Simulation summary

When C at an interstitial site (C$_\text{i}$) in B1 MgO (q = +4, defect density 1×10²⁰ cm⁻³, without phonon-carrier scattering) is calculated with HSE06 (partly with r2SCAN force constants) + T-matrix and Boltzmann transport (remark: the same calculation in r2SCAN missed its lab check on dopants that give free carriers; the defect's scattering is probably a little low), the average rate of phonon scattering by defects at 2 THz from bond-stiffness changes alone is 12 ns⁻¹, the average rate of phonon scattering by defects at 3 THz from bond-stiffness changes alone is 52 ns⁻¹, the average rate of phonon scattering by defects at 4 THz from bond-stiffness changes alone is 170 ns⁻¹, the average rate of phonon scattering by defects at 6 THz from bond-stiffness changes alone is 250 ns⁻¹, the average rate of phonon scattering by defects at 8 THz from bond-stiffness changes alone is 320 ns⁻¹ and the average rate of phonon scattering by defects at 12 THz from bond-stiffness changes alone is 370 ns⁻¹.

When C at an interstitial site (C$_\text{i}$) in cubic GaP (charge state +1, 1 unpaired electron, free-carrier scattering neglected, defect concentration 1 × 10²⁰ cm⁻³) is calculated with PBEsol (partly with r2SCAN force constants) + T-matrix and Boltzmann transport (remark: the same calculation in r2SCAN missed its lab check on dopants that give free carriers; the defect's scattering is probably a little low; leaves out scattering by the defect's spin or reorientation; from a small supercell, whose images affect the defect strongly), the average rate of phonon scattering by defects at 0.5 THz from bond-stiffness changes alone is 0.056 ns⁻¹, the average rate of phonon scattering by defects at 1 THz from bond-stiffness changes alone is 1.2 ns⁻¹, the average rate of phonon scattering by defects at 1.5 THz from bond-stiffness changes alone is 12 ns⁻¹, the average rate of phonon scattering by defects at 2 THz from bond-stiffness changes alone is 90 ns⁻¹ and the average rate of phonon scattering by defects at 3 THz from bond-stiffness changes alone is 64 ns⁻¹.